Calculated properties

We ran HSE06-D3(BJ)//r2SCAN+rVV10 on the etch step (*Si)2SiBr2 + HF(g) → (*Si)SiBr2F + *SiH (HF breaking the Si-Si back bond; once the site has reacted with 1 Br2) on Br/Si(100)-(2×1) with Br-Si-Si-Br dimers (in-plane cell area of 1.18 nm²) (remark: includes the strain of a crowded layer; its k-points omit Γ, so the gap may be too wide; one ligand starts as a bridge to another atom) and found that its calculated initial thin-slab band gap including surface states is 1.85 eV, its slab HOMO energy vs. vacuum before the reaction step is -6.13 eV, its lowest unoccupied level of the slab relative to the vacuum level before reaction is -4.28 eV, its calculated E$_{g}$ of the thin slab at the TS, surface states included is 1.70 eV and its calculated energy gap E$_{g}$ of the thin slab with its surface states after reaction, before product desorption is 2.08 eV.
When the reaction B-O-H* + TiCl4 → B-O-TiCl3* + HCl (next cycle's ligand exchange; following O-H* + BCl3 → O-BCl2* + HCl and then O-BCl2* + H2O → O-BCl(OH)* + HCl and then O-BCl(OH)* + H2O → O-B(OH)2* + HCl; the grafted B is bonded to one O of the surface) on hydroxylated α-cristobalite SiO$_{2}$(101) (single silanols, 4.9 OH/nm²) (simulation cell of area 1.63 nm²) is calculated with HSE06-D3(BJ)//r2SCAN+rVV10, the calculated band gap of the thin slab before the reaction step (surface states included) is 7.70 eV, the slab HOMO energy vs. vacuum before reaction is -8.97 eV, the slab LUMO energy relative to vacuum before the reaction step is -1.27 eV, the calculated thin-slab E$_{g}$ at the TS including surface states is 4.38 eV, the calculated E$_{gap}$ (thin slab, incl. surface states, after reaction, any gas product removed) is 4.61 eV and the top of the slab's occupied states referenced to vacuum after the step once any gaseous product has left is -8.67 eV.
When the etch step (*Ge)(*GeH)2GeBr + HBr(g) → (*Ge)(*GeH)GeBr2 + *GeH2 (HBr breaking the Ge-Ge chain bond) on H-terminated Ge(110) (one H per surface Ge atom) (in-plane cell area of 1.36 nm²) is calculated with HSE06-D3(BJ)//r2SCAN+rVV10 (remark: its k-points omit Γ, so the gap may be too wide), the calculated initial thin-slab band gap including surface states is 2.46 eV, the slab HOMO energy vs. vacuum before the reaction step is -5.37 eV, the lowest unoccupied level of the slab relative to the vacuum level before reaction is -2.92 eV, the calculated gap between the highest occupied and lowest unoccupied levels of the thin slab, surface states included, after the step and loss of any gaseous product is 1.84 eV, the position of the slab's highest occupied electronic level after the step and loss of any gaseous product (vacuum level set to zero) is -5.57 eV and the vacuum-referenced energy of the slab's lowest unoccupied state after reaction and desorption of any volatile product is -3.73 eV.